- SrNbSbO6 (space group No. 149): PET-OMat-S+D3(BJ) (machine-learned potential) (remark: doubtful: the cell and its end members may not have kept one structure) ΔE_mix vs. P-31m SrSb2O6 and P-31m SrNb2O6 40.06 meV atom⁻¹